formula  symmetry  system  functional  result
CaMgO₂  R3̄m  -  HSE06 hybrid DFT  calculated E_g (direct) 5.986 eV
ordered Ti₀.₇₅Zr₀.₂₅Ru  Pmmm  fixed Ti₃NbRu₄ cell  HSE06 hybrid DFT  electronic density of states near the Fermi level (within about 0.2 eV) 0.177 states/eV per atom
BeHgCdTe3  Imm2  -  revPBE0  mean atomic volume 31.1 Å^3/atom
Sb₃ScSe₄Te₂  Pm  -  rVV10  E_f -0.49 eV/atom
LaPdInGa2  F222  -  r²SCAN+D3(BJ)  mean atomic volume 20.7 Å^3/atom
NiRu2  P-3m1  -  DFT (PBEsol)  incompressibility 290 GPa
hexagonal Gd₂O₃  P3̄m1  applied [11̄00]–[0001] shear of +1.12%  DFT (PBEsol)  lowest optical phonon frequency at Γ (imaginary shown as negative) 103.0 cm-1
Al₂N₃Sc  I4̄m2  -  DFT (PBEsol)  lowest optical phonon frequency at Γ (imaginary shown as negative) 208.8 cm-1; relative permittivity ε_r (electronic contribution, averaged over directions) 5.564; direction-averaged n(0) 2.359; linear birefringence (e-ray index minus o-ray index) 0.034
Zr6CN5  P-3m1  -  r²SCAN+SOC  electronic density of states near the Fermi level (within about 0.4 eV) 0.297 states/eV per atom
Ag₂GeHgS₃Te  Cm  +1.5% biaxial strain parallel to (001)  DFT (PBEsol)  E(ε) − E(0) 1.462 meV atom⁻¹; direction-averaged in-plane stress σ_ip (positive for tension) 0.635 GPa
ordered Cd₀.₈Zn₀.₂S₀.₈Se₀.₂  R3m  -  r2SCAN meta-GGA  direction-averaged hole mass m_h (harmonic mean) 0.353 m0
Br₅CaClLi₂Mg  P1  -  PET-MAD-S 1.6+D3(BJ) (machine-learned potential)  transverse sound velocity v_t of the polycrystalline aggregate 2.089 km/s; Debye temperature (elastic) 238.0 K